Relaxed structures from a DFT study of Rh at the (10-12)[1-210] symmetric tilt grain boundary in hcp Ru

They can include metastable forms and reference structures, such as a clean host or a free molecule. Learned potentials proposed many of the starting structures, and made any amorphous part.

A periodic cell (1 Rh and 127 Ru atoms), relaxed in r2SCAN with the first 24 atoms held:
128
Lattice="5.4082 6.3328 0 -5.4082 6.3328 0 0 0 25.3881" pbc="T T T"
Ru 0 1.257 0
Ru -2.704 3.847 0
Ru 0 3.847 0
Ru 2.704 3.847 0
Ru -2.704 7.59 0
Ru 0 7.59 0
Ru 2.704 7.59 0
Ru 0 10.18 0
Ru -4.056 5.699 1.309
Ru -1.352 5.699 1.309
Ru 1.352 5.699 1.309
Ru 4.056 5.699 1.309
Ru -1.352 2.967 1.952
Ru 1.352 2.968 1.952
Ru -1.352 9.3 1.952
Ru 1.352 9.3 1.952
Ru -1.352 2.967 23.436
Ru 1.352 2.968 23.436
Ru -1.352 9.3 23.436
Ru 1.352 9.3 23.436
Ru -4.056 5.699 24.079
Ru -1.352 5.699 24.079
Ru 1.352 5.699 24.079
Ru 4.056 5.699 24.079
Ru 0.001 0.971 2.92
Ru -2.704 7.304 2.92
Ru 0 7.304 2.92
Ru 2.705 7.304 2.92
Ru -2.704 4.723 3.445
Ru 0.001 4.723 3.444
Ru 2.705 4.724 3.444
Ru 0 11.056 3.444
Ru -1.352 2.733 4.53
Ru 1.352 2.732 4.531
Ru -1.352 9.065 4.531
Ru 1.352 9.066 4.53
Ru -4.056 6.475 5.025
Ru -1.351 6.475 5.025
Ru 1.353 6.476 5.024
Ru 4.057 6.476 5.024
Ru -2.703 4.462 6.075
Ru 0.001 4.461 6.077
Ru 2.705 4.461 6.076
Ru 0.001 10.794 6.077
Ru 0.001 1.863 6.619
Ru -2.703 8.196 6.621
Ru 0.002 8.196 6.619
Ru 2.705 8.194 6.619
Ru -4.056 6.183 7.669
Ru -1.35 6.183 7.669
Ru 1.353 6.182 7.67
Ru 4.058 6.182 7.67
Ru -1.35 3.593 8.164
Ru 1.353 3.591 8.161
Ru -1.349 9.924 8.161
Ru 1.354 9.926 8.164
Ru 2.706 7.934 9.249
Ru 0.002 1.6 9.25
Ru -2.702 7.933 9.255
Ru 0.001 7.933 9.25
Ru -2.702 5.354 9.773
Ru -0.001 5.353 9.777
Ru 2.706 5.352 9.778
Ru 0.004 11.686 9.777
Ru -1.354 3.357 10.745
Ru 1.349 3.362 10.732
Ru -1.347 9.694 10.732
Ru 1.356 9.69 10.744
Ru -4.06 6.953 11.379
Ru -1.342 6.954 11.379
Ru 1.357 6.961 11.385
Ru 4.058 6.962 11.385
Ru 0.008 2.478 12.695
Ru -2.7 5.06 12.69
Ru 0.008 5.064 12.693
Ru 2.708 5.078 12.692
Rh -2.702 8.801 12.695
Ru 0.001 8.812 12.695
Ru 2.706 8.809 12.694
Ru -0.001 11.397 12.691
Ru -4.061 6.951 14.008
Ru -1.343 6.952 14.008
Ru 1.356 6.959 14.002
Ru 4.057 6.96 14.002
Ru -1.353 3.359 14.643
Ru 1.357 9.692 14.644
Ru 1.35 3.363 14.656
Ru -1.346 9.696 14.656
Ru -2.702 5.354 15.617
Ru -0.001 5.354 15.613
Ru 2.706 5.353 15.612
Ru 0.004 11.687 15.613
Ru 0.002 1.601 16.136
Ru -2.703 7.934 16.131
Ru 0.001 7.933 16.136
Ru 2.706 7.934 16.137
Ru -1.351 3.593 17.224
Ru 1.352 3.591 17.227
Ru -1.35 9.924 17.227
Ru 1.353 9.926 17.224
Ru -4.056 6.185 17.72
Ru -1.349 6.185 17.72
Ru 1.354 6.184 17.718
Ru 4.058 6.184 17.718
Ru 0.001 1.863 18.77
Ru -2.703 8.196 18.768
Ru 0.002 8.196 18.77
Ru 2.706 8.194 18.77
Ru -2.703 4.463 19.311
Ru 0.001 4.462 19.31
Ru 2.705 4.462 19.311
Ru 0 10.794 19.31
Ru -4.056 6.473 20.363
Ru -1.351 6.473 20.363
Ru 1.353 6.475 20.364
Ru 4.057 6.475 20.364
Ru -1.351 2.733 20.857
Ru 1.354 2.733 20.857
Ru -1.351 9.065 20.857
Ru 1.353 9.066 20.858
Ru -2.704 4.723 21.944
Ru 0.001 4.723 21.945
Ru 2.705 4.723 21.945
Ru 0.001 11.056 21.945
Ru 0.001 0.971 22.466
Ru -2.704 7.304 22.466
Ru 0 7.304 22.466
Ru 2.704 7.304 22.466

A slab (1 Rh and 127 Ru atoms), relaxed in r2SCAN with the first 24 atoms held:
128
Lattice="5.4082 6.3328 0 -5.4082 6.3328 0 0 0 37.48" pbc="T T F"
Ru -1.355 2.979 18.369
Ru 1.349 2.979 18.369
Ru -1.355 9.312 18.369
Ru 1.349 9.312 18.369
Ru -4.059 5.704 19.002
Ru -1.355 5.704 19.002
Ru 1.349 5.704 19.002
Ru 4.053 5.704 19.002
Ru -0.003 1.263 20.306
Ru -2.707 3.853 20.322
Ru -0.003 3.853 20.322
Ru 2.701 3.853 20.322
Ru -2.707 7.596 20.306
Ru -0.003 7.596 20.306
Ru 2.701 7.596 20.306
Ru -0.003 10.186 20.322
Ru -4.059 5.711 21.623
Ru -1.355 5.711 21.623
Ru 1.349 5.712 21.623
Ru 4.053 5.711 21.623
Ru -1.355 2.977 22.276
Ru 1.349 2.977 22.276
Ru -1.355 9.31 22.276
Ru 1.349 9.31 22.276
Ru -4.064 6.791 6.492
Ru -1.36 6.791 6.492
Ru 1.344 6.791 6.492
Ru 4.048 6.791 6.492
Ru -0.006 2.445 7.447
Ru -2.71 8.777 7.447
Ru -0.006 8.777 7.447
Ru 2.698 8.777 7.447
Ru -2.711 5.091 7.915
Ru -0.006 5.091 7.915
Ru 2.698 5.091 7.915
Ru -0.006 11.424 7.915
Ru -4.063 7.077 8.951
Ru -1.359 7.077 8.952
Ru 1.346 7.077 8.951
Ru 4.05 7.077 8.951
Ru -1.358 3.34 9.516
Ru 1.346 3.34 9.516
Ru -1.358 9.673 9.516
Ru 1.346 9.673 9.516
Ru -2.71 5.335 10.546
Ru -0.006 5.335 10.546
Ru 2.698 5.335 10.546
Ru -0.006 11.667 10.546
Ru -0.006 1.603 11.075
Ru -2.71 7.936 11.075
Ru -0.006 7.936 11.075
Ru 2.698 7.936 11.075
Ru -1.358 3.62 12.141
Ru 1.346 3.62 12.141
Ru -1.358 9.952 12.141
Ru 1.346 9.952 12.141
Ru -4.062 6.201 12.646
Ru -1.358 6.201 12.646
Ru 1.347 6.201 12.646
Ru 4.051 6.201 12.646
Ru -0.005 1.877 13.7
Ru -2.709 8.21 13.7
Ru -0.005 8.21 13.7
Ru 2.699 8.21 13.7
Ru -2.709 4.471 14.235
Ru -0.005 4.471 14.235
Ru 2.699 4.471 14.235
Ru -0.005 10.804 14.235
Ru -4.061 6.486 15.286
Ru -1.357 6.486 15.286
Ru 1.347 6.486 15.286
Ru 4.051 6.486 15.286
Ru -1.357 2.742 15.787
Ru 1.348 2.742 15.787
Ru -1.357 9.075 15.787
Ru 1.347 9.075 15.787
Ru -2.707 4.732 16.863
Ru -0.003 4.732 16.863
Ru 2.701 4.732 16.863
Ru -0.003 11.065 16.863
Ru -0.004 0.982 17.398
Ru -2.708 7.315 17.398
Ru -0.004 7.315 17.398
Ru 2.7 7.314 17.398
Ru -0.004 0.982 23.229
Ru -2.708 7.314 23.231
Ru -0.003 7.314 23.231
Ru 2.702 7.314 23.229
Ru -2.707 4.733 23.764
Ru -0.002 4.733 23.764
Ru 2.701 4.731 23.766
Ru -0.002 11.064 23.766
Ru -1.355 2.744 24.859
Ru 1.349 2.744 24.859
Ru -1.355 9.076 24.861
Ru 1.349 9.077 24.859
Ru -4.059 6.489 25.334
Ru -1.354 6.489 25.327
Ru 1.35 6.489 25.334
Ru 4.054 6.491 25.332
Ru -2.708 4.471 26.393
Ru -0.002 4.471 26.392
Ru 2.706 4.468 26.397
Ru -0.008 10.8 26.397
Ru -0.005 1.863 26.938
Ru -2.706 8.194 26.943
Ru -0.003 8.194 26.943
Ru 2.704 8.195 26.938
Ru -4.051 6.213 27.976
Ru -1.354 6.206 27.965
Ru 1.343 6.213 27.975
Ru 4.054 6.202 27.97
Ru -1.355 3.607 28.521
Ru 1.351 3.616 28.517
Ru 1.347 9.948 28.517
Ru -1.355 9.955 28.531
Ru -0.004 1.624 29.572
Ru -2.714 7.94 29.556
Ru 0.004 7.94 29.557
Ru 2.702 7.957 29.572
Ru -2.697 5.31 30.03
Ru -0.01 5.31 30.031
Ru 2.703 5.328 30.025
Ru -0.002 11.661 30.025
Ru -1.355 3.323 30.98
Ru 1.342 3.33 30.975
Rh -1.355 9.644 31.042
Ru 1.356 9.663 30.975

A slab (1 Rh and 128 Ru atoms), relaxed in r2SCAN with the first 24 atoms held:
129
Lattice="5.4082 6.3328 0 -5.4082 6.3328 0 0 0 37.48" pbc="T T F"
Ru -1.355 2.979 18.369
Ru 1.349 2.979 18.369
Ru -1.355 9.312 18.369
Ru 1.349 9.312 18.369
Ru -4.059 5.704 19.002
Ru -1.355 5.704 19.002
Ru 1.349 5.704 19.002
Ru 4.053 5.704 19.002
Ru -0.003 1.263 20.306
Ru -2.707 3.853 20.322
Ru -0.003 3.853 20.322
Ru 2.701 3.853 20.322
Ru -2.707 7.596 20.306
Ru -0.003 7.596 20.306
Ru 2.701 7.596 20.306
Ru -0.003 10.186 20.322
Ru -4.059 5.711 21.623
Ru -1.355 5.711 21.623
Ru 1.349 5.712 21.623
Ru 4.053 5.711 21.623
Ru -1.355 2.977 22.276
Ru 1.349 2.977 22.276
Ru -1.355 9.31 22.276
Ru 1.349 9.31 22.276
Rh 1.353 4.12 5.971
Ru -4.058 6.792 6.474
Ru -1.363 6.802 6.483
Ru 1.351 6.769 6.504
Ru 4.063 6.801 6.483
Ru -0.018 2.466 7.424
Ru -2.687 8.8 7.421
Ru -0.004 8.777 7.446
Ru 2.707 8.778 7.445
Ru -2.704 5.096 7.909
Ru -0.028 5.071 7.898
Ru 2.731 5.071 7.899
Ru -0.002 11.428 7.908
Ru -4.058 7.069 8.941
Ru -1.35 7.059 8.963
Ru 1.351 7.084 8.96
Ru 4.051 7.059 8.963
Ru -1.354 3.332 9.521
Ru 1.351 3.327 9.514
Ru -1.352 9.664 9.521
Ru 1.351 9.672 9.513
Ru -2.709 5.336 10.544
Ru -0.001 5.327 10.548
Ru 2.702 5.326 10.547
Ru 0.001 11.668 10.544
Ru -0.002 1.598 11.069
Ru -2.705 7.93 11.07
Ru -0.001 7.93 11.076
Ru 2.702 7.931 11.076
Ru -1.354 3.612 12.142
Ru 1.35 3.616 12.139
Ru -1.354 9.944 12.142
Ru 1.35 9.953 12.143
Ru -4.058 6.198 12.647
Ru -1.353 6.195 12.644
Ru 4.053 6.194 12.644
Ru 1.35 6.2 12.654
Ru -0.003 1.873 13.698
Ru -2.706 8.206 13.698
Ru -0.003 8.205 13.699
Ru 2.702 8.205 13.699
Ru -2.707 4.466 14.233
Ru -0.002 4.469 14.236
Ru 2.701 4.469 14.236
Ru -0.002 10.799 14.233
Ru -4.059 6.485 15.288
Ru -1.356 6.483 15.285
Ru 1.349 6.482 15.287
Ru 4.054 6.483 15.285
Ru -1.355 2.74 15.786
Ru 1.349 2.74 15.787
Ru -1.355 9.073 15.786
Ru 1.349 9.073 15.787
Ru -2.706 4.731 16.864
Ru -0.003 4.73 16.863
Ru 2.703 4.73 16.863
Ru -0.002 11.063 16.863
Ru -0.003 0.981 17.398
Ru -2.707 7.314 17.398
Ru -0.003 7.313 17.398
Ru 2.701 7.313 17.397
Ru -0.003 0.98 23.232
Ru -2.707 7.313 23.232
Ru -0.003 7.313 23.232
Ru 2.701 7.313 23.232
Ru -2.706 4.73 23.767
Ru -0.002 4.73 23.767
Ru 2.702 4.73 23.767
Ru -0.002 11.063 23.766
Ru -1.354 2.743 24.86
Ru 1.35 2.743 24.86
Ru -1.354 9.075 24.86
Ru 1.35 9.075 24.86
Ru -4.058 6.49 25.331
Ru -1.354 6.49 25.331
Ru 1.35 6.49 25.33
Ru 4.054 6.49 25.331
Ru -2.707 4.472 26.396
Ru -0.002 4.472 26.396
Ru 2.702 4.472 26.396
Ru -0.002 10.805 26.396
Ru -0.002 1.861 26.943
Ru -2.706 8.194 26.943
Ru -0.002 8.194 26.943
Ru 2.702 8.194 26.943
Ru -4.057 6.204 27.969
Ru -1.353 6.204 27.969
Ru 1.351 6.204 27.969
Ru 4.055 6.204 27.969
Ru -1.355 3.608 28.525
Ru 1.349 3.608 28.525
Ru -1.355 9.941 28.525
Ru 1.349 9.941 28.525
Ru -0.002 1.622 29.576
Ru -2.706 7.955 29.576
Ru -0.002 7.955 29.576
Ru 2.702 7.955 29.576
Ru -2.705 5.313 30.031
Ru -0.001 5.313 30.031
Ru 2.703 5.313 30.031
Ru -0.001 11.646 30.031
Ru -1.354 3.325 30.985
Ru 1.35 3.325 30.985
Ru -1.354 9.658 30.985
Ru 1.35 9.658 30.985

A slab (1 Rh and 127 Ru atoms), relaxed in r2SCAN with the first 24 atoms held:
128
Lattice="5.4082 6.3328 0 -5.4082 6.3328 0 0 0 37.48" pbc="T T F"
Ru -1.355 2.979 18.369
Ru 1.349 2.979 18.369
Ru -1.355 9.312 18.369
Ru 1.349 9.312 18.369
Ru -4.059 5.704 19.002
Ru -1.355 5.704 19.002
Ru 1.349 5.704 19.002
Ru 4.053 5.704 19.002
Ru -0.003 1.263 20.306
Ru -2.707 3.853 20.322
Ru -0.003 3.853 20.322
Ru 2.701 3.853 20.322
Ru -2.707 7.596 20.306
Ru -0.003 7.596 20.306
Ru 2.701 7.596 20.306
Ru -0.003 10.186 20.322
Ru -4.059 5.711 21.623
Ru -1.355 5.711 21.623
Ru 1.349 5.712 21.623
Ru 4.053 5.711 21.623
Ru -1.355 2.977 22.276
Ru 1.349 2.977 22.276
Ru -1.355 9.31 22.276
Ru 1.349 9.31 22.276
Ru -4.065 6.794 6.491
Ru -1.361 6.794 6.491
Ru 1.343 6.794 6.491
Ru 4.047 6.794 6.491
Ru -0.007 2.448 7.447
Ru -2.711 8.781 7.447
Ru -0.007 8.781 7.447
Ru 2.697 8.781 7.447
Ru -2.712 5.095 7.915
Ru -0.008 5.095 7.915
Ru 2.697 5.095 7.915
Ru -0.008 11.428 7.915
Ru -4.064 7.08 8.951
Ru -1.36 7.08 8.951
Ru 1.344 7.08 8.951
Ru 4.049 7.08 8.951
Ru -1.359 3.344 9.515
Ru 1.345 3.344 9.515
Ru -1.359 9.676 9.515
Ru 1.345 9.676 9.515
Ru -2.711 5.337 10.546
Ru -0.007 5.338 10.546
Ru 2.697 5.337 10.546
Ru -0.007 11.67 10.546
Ru -0.006 1.606 11.075
Ru -2.711 7.939 11.075
Ru -0.006 7.939 11.075
Ru 2.698 7.939 11.075
Ru -1.358 3.622 12.14
Ru 1.346 3.622 12.14
Ru -1.358 9.955 12.14
Ru 1.346 9.955 12.14
Ru -4.062 6.203 12.645
Ru -1.358 6.204 12.645
Ru 1.346 6.204 12.645
Ru 4.05 6.204 12.645
Ru -0.006 1.879 13.7
Ru -2.71 8.212 13.7
Ru -0.006 8.212 13.7
Ru 2.698 8.212 13.7
Ru -2.71 4.473 14.235
Ru -0.005 4.473 14.235
Ru 2.699 4.473 14.235
Ru -0.005 10.806 14.235
Ru -4.061 6.487 15.286
Ru -1.357 6.488 15.286
Ru 1.347 6.488 15.286
Ru 4.051 6.488 15.286
Ru -1.357 2.743 15.786
Ru 1.347 2.743 15.786
Ru -1.357 9.076 15.786
Ru 1.347 9.076 15.786
Ru -2.707 4.732 16.863
Ru -0.003 4.732 16.863
Ru 2.701 4.732 16.863
Ru -0.003 11.065 16.863
Ru -0.004 0.982 17.398
Ru -2.708 7.315 17.398
Ru -0.004 7.315 17.398
Ru 2.7 7.315 17.398
Ru -0.004 0.98 23.233
Ru -2.707 7.315 23.228
Ru -0.002 7.312 23.233
Ru 2.701 7.313 23.232
Ru -2.707 4.73 23.768
Ru -0.003 4.731 23.766
Ru 2.702 4.732 23.77
Ru -0.002 11.064 23.766
Ru -1.354 2.742 24.86
Ru 1.35 2.744 24.86
Ru -1.355 9.077 24.86
Ru 1.348 9.075 24.86
Ru -4.06 6.491 25.33
Ru -1.354 6.491 25.33
Ru 1.348 6.487 25.331
Ru 4.054 6.487 25.331
Ru -2.707 4.472 26.394
Ru -0.004 4.471 26.398
Ru 2.701 4.469 26.404
Ru -0.002 10.804 26.398
Ru 0.001 1.866 26.944
Ru -2.707 8.194 26.943
Ru -0.007 8.199 26.944
Ru 2.702 8.193 26.942
Ru -4.056 6.205 27.969
Ru -1.356 6.206 27.969
Ru 1.348 6.213 27.965
Ru 4.056 6.212 27.965
Ru -1.354 3.608 28.528
Ru 1.34 3.603 28.521
Ru -1.347 9.935 28.521
Ru 1.347 9.941 28.528
Ru -0.003 1.619 29.586
Ru -2.708 7.955 29.568
Ru -0.004 7.952 29.586
Ru 2.7 7.966 29.556
Ru -2.706 5.31 30.029
Ru -0.01 5.308 30.033
Ru 0.007 11.641 30.033
Rh 2.702 5.324 30.059
Ru -1.351 3.32 30.988
Ru 1.324 3.308 30.984
Ru -1.328 9.64 30.983
Ru 1.346 9.654 30.989

A slab (1 Rh and 127 Ru atoms), relaxed in r2SCAN with the first 24 atoms held:
128
Lattice="5.4082 6.3328 0 -5.4082 6.3328 0 0 0 37.48" pbc="T T F"
Ru -1.355 2.979 18.369
Ru 1.349 2.979 18.369
Ru -1.355 9.312 18.369
Ru 1.349 9.312 18.369
Ru -4.059 5.704 19.002
Ru -1.355 5.704 19.002
Ru 1.349 5.704 19.002
Ru 4.053 5.704 19.002
Ru -0.003 1.263 20.306
Ru -2.707 3.853 20.322
Ru -0.003 3.853 20.322
Ru 2.701 3.853 20.322
Ru -2.707 7.596 20.306
Ru -0.003 7.596 20.306
Ru 2.701 7.596 20.306
Ru -0.003 10.186 20.322
Ru -4.059 5.711 21.623
Ru -1.355 5.711 21.623
Ru 1.349 5.712 21.623
Ru 4.053 5.711 21.623
Ru -1.355 2.977 22.276
Ru 1.349 2.977 22.276
Ru -1.355 9.31 22.276
Ru 1.349 9.31 22.276
Ru -4.071 6.796 6.49
Ru -1.355 6.795 6.49
Ru 1.319 6.811 6.488
Ru 4.072 6.811 6.488
Ru -0.008 2.448 7.443
Ru -2.71 8.763 7.438
Ru -0.005 8.781 7.443
Ru 2.698 8.784 7.453
Ru -2.712 5.093 7.918
Ru -0.013 5.093 7.906
Rh 2.696 5.059 7.888
Ru -0.003 11.426 7.905
Ru -4.065 7.075 8.95
Ru -1.359 7.075 8.95
Ru 1.344 7.083 8.953
Ru 4.048 7.082 8.953
Ru -1.357 3.338 9.515
Ru 1.349 3.34 9.517
Ru -1.363 9.673 9.517
Ru 1.343 9.67 9.515
Ru -2.711 5.334 10.543
Ru -0.004 5.336 10.546
Ru -0.009 11.669 10.546
Ru 2.698 5.347 10.563
Ru -0.003 1.606 11.069
Ru -2.711 7.937 11.075
Ru -0.01 7.939 11.069
Ru 2.697 7.934 11.071
Ru -1.359 3.62 12.141
Ru 1.344 3.619 12.14
Ru -1.357 9.952 12.141
Ru 1.346 9.953 12.14
Ru -4.063 6.201 12.645
Ru -1.359 6.202 12.645
Ru 1.346 6.2 12.647
Ru 4.049 6.2 12.647
Ru -0.007 1.875 13.696
Ru -2.71 8.209 13.7
Ru -0.005 8.208 13.696
Ru 2.698 8.211 13.698
Ru -2.71 4.472 14.235
Ru -0.006 4.471 14.235
Ru 2.698 4.471 14.235
Ru -0.005 10.804 14.235
Ru -4.063 6.487 15.286
Ru -1.356 6.487 15.286
Ru 1.347 6.486 15.286
Ru 4.051 6.486 15.286
Ru -1.358 2.743 15.787
Ru 1.346 2.742 15.786
Ru -1.356 9.074 15.786
Ru 1.347 9.076 15.787
Ru -2.708 4.732 16.864
Ru -0.003 4.732 16.863
Ru 2.701 4.731 16.862
Ru -0.004 11.065 16.862
Ru -0.004 0.982 17.398
Ru -2.708 7.313 17.395
Ru -0.004 7.314 17.398
Ru 2.7 7.315 17.398
Ru -0.003 0.98 23.232
Ru -2.707 7.313 23.232
Ru -0.003 7.313 23.232
Ru 2.701 7.313 23.232
Ru -2.707 4.73 23.767
Ru -0.002 4.73 23.767
Ru 2.702 4.73 23.767
Ru -0.002 11.063 23.767
Ru -1.355 2.743 24.86
Ru 1.349 2.743 24.86
Ru -1.355 9.075 24.86
Ru 1.349 9.075 24.86
Ru -4.059 6.49 25.331
Ru -1.355 6.49 25.331
Ru 1.349 6.49 25.331
Ru 4.054 6.49 25.331
Ru -2.707 4.472 26.397
Ru -0.003 4.472 26.397
Ru 2.701 4.472 26.397
Ru -0.003 10.805 26.397
Ru -0.003 1.861 26.943
Ru -2.707 8.194 26.943
Ru -0.003 8.194 26.943
Ru 2.702 8.194 26.943
Ru -4.058 6.204 27.969
Ru -1.354 6.204 27.969
Ru 1.35 6.204 27.969
Ru 4.054 6.204 27.969
Ru -1.355 3.608 28.526
Ru 1.349 3.608 28.526
Ru -1.355 9.941 28.526
Ru 1.349 9.941 28.526
Ru -0.003 1.622 29.577
Ru -2.707 7.955 29.577
Ru -0.003 7.955 29.577
Ru 2.701 7.955 29.577
Ru -2.706 5.313 30.032
Ru -0.002 5.313 30.032
Ru 2.702 5.313 30.032
Ru -0.002 11.646 30.032
Ru -1.355 3.325 30.986
Ru 1.349 3.325 30.986
Ru -1.355 9.658 30.986
Ru 1.349 9.658 30.986
